Simulation summary

formula, symmetry, functional, result
Cl6 Pa1 Sr1, C2/m, r2SCAN+rVV10, electron mass (at 2° from [101]) 3.3 m_e; electron mass (at 3° from [10−1]) 25 m_e
K6NbTlAs4, Pnma, r2SCAN+rVV10, electron mass (along a) 1.1 m_e; electron mass (along c) 1.6 m_e; electron mass (along b) 2.4 m_e
P4O6S4, I-4c2, r2SCAN+rVV10, electron mass (in the ab plane) 0.89 m_e; electron mass (along c) 1.3 m_e
Fe1 Li4 O12 Sb1 Te2, P1, r2SCAN+U, electron mass (at 16° from [011]) 0.56 m_e; electron mass (at 12° from [01−1]) 0.78 m_e; electron mass (at 12° from the normal to the bc plane) 0.86 m_e
As2 Ba1 Mn2, I4/mmm, DFT-r2SCAN, electron mass (in the ab plane) 0.29 m_e; electron mass (along c) 0.97 m_e
As1 Ca4 Cl1 Se2, I4/mmm, r2SCAN+rVV10, electron mass (in the ab plane) 0.39 m_e; electron mass (along c) 0.46 m_e
Ba1 Cu1 O10 Si4, P4/ncc, DFT-r2SCAN, electron mass (in the ab plane) 32 m_e
Hf1 O7 Si2 Sn1, C2, DFT-r2SCAN, electron mass (at 22° from c) 0.68 m_e; electron mass (along b) 1.4 m_e; electron mass (at 4° from [101]) 3.5 m_e
Ba1 O5 Pr2 Zn1, I4/mcm, DFT-r2SCAN, electron mass (in the ab plane) 0.59 m_e; electron mass (along c) 1.8 m_e
C6H6NO5P, Fdd2, r2SCAN+rVV10, electron mass (along c) 2.5 m_e; electron mass (along a) 22 m_e
Ba3 Li1 O6 Ru1, R-3c, DFT-r2SCAN, electron mass (in the ab plane) 10 m_e; electron mass (along c) 13 m_e
Br2 K8 O3, C2/m, r2SCAN+rVV10, electron mass (at 22° from c) 0.46 m_e; electron mass (along b) 0.48 m_e; electron mass (at 15° from [101]) 0.49 m_e
Ga2 Mg3 Se6, R3, r2SCAN+rVV10, electron mass (in the ab plane) 0.26 m_e; electron mass (along c) 0.29 m_e
C12H22N4, P-1, r2SCAN+rVV10, electron mass (at 8° from a) 1.4 m_e; electron mass (at 10° from the normal to the ac plane) 3.7 m_e; electron mass (at 2° from the normal to the ab plane) 38 m_e
Ca3 N1 P1, Pnma, DFT-r2SCAN, electron mass (along b) 0.38 m_e; electron mass (along a) 0.71 m_e; electron mass (along c) 0.90 m_e
Co2 F7 K2, Ama2, r2SCAN+U, electron mass (along c) 34 m_e
Pt1 Rb2 S1 Se1, Imm2, r2SCAN+rVV10, electron mass (along a) 0.40 m_e; electron mass (along c) 0.74 m_e; electron mass (along b) 9.3 m_e
B6 Ga1 O18 Sr6 Y1, R-3, DFT-r2SCAN, electron mass (in the ab plane) 0.55 m_e; electron mass (along c) 0.56 m_e
Rb2AgCrCl6, P-3m1, r2SCAN+U+rVV10, electron mass (in the ab plane) 2.4 m_e
O6 Pa1 Sr2 Tb1, P21/c, DFT-r2SCAN, electron mass (at 12° from [10−1]) 18 m_e
Ra2La2Fe4O11, Cmmm, r2SCAN+U, electron mass (along b) 1.7 m_e; electron mass (along a) 2.4 m_e; electron mass (along c) 2.4 m_e
AgCl2, C2/m, r2SCAN+rVV10, electron mass (along c) 2.2 m_e; electron mass (along b) 3.8 m_e
Cl6 In1 Li1 V1, P-31c, r2SCAN+U, electron mass (in the ab plane) 1.2 m_e; electron mass (along c) 1.4 m_e
Mn2 P12 W1, C2/c, DFT-r2SCAN, electron mass (along b) 0.47 m_e; electron mass (at 7° from the normal to the bc plane) 0.66 m_e; electron mass (at 7° from c) 3.1 m_e
Au1 Cr1 Ge1 S3, Cmcm, DFT-r2SCAN, electron mass (along c) 0.43 m_e; electron mass (along a) 2.6 m_e; electron mass (along b) 6.8 m_e
Ca1 Ge1 O6 Se1, P-31c, DFT-r2SCAN, electron mass (in the ab plane) 0.57 m_e; electron mass (along c) 0.90 m_e
C14H14Br2N6O, P-1, r2SCAN+rVV10, electron mass (at 4° from b) 8.1 m_e; electron mass (at 11° from the normal to the bc plane) 17 m_e
O8 Sn1 Ti3, P2, DFT-r2SCAN, electron mass (at 33° from c) 1.0 m_e; electron mass (along b) 2.1 m_e; electron mass (at 33° from the normal to the bc plane) 4.0 m_e
Cl1 Hf1 S2 Tl1, P21/m, r2SCAN+rVV10, electron mass (along b) 0.32 m_e; electron mass (at 3° from a) 6.5 m_e
Al2 S2 Se2 Sr1, Cccm, r2SCAN+rVV10, electron mass (along b) 0.46 m_e; electron mass (along a) 0.51 m_e; electron mass (along c) 1.6 m_e
C6H10O5, C2, r2SCAN+rVV10, electron mass (at 14° from [101]) 6.0 m_e; electron mass (along b) 43 m_e; electron mass (at 31° from c) 48 m_e
C22H36CdN6O10S4, P-1, r2SCAN+rVV10, electron mass (at 16° from [101]) 2.9 m_e; electron mass (at 20° from [110]) 6.8 m_e; electron mass (at 17° from [1−1−1]) 15 m_e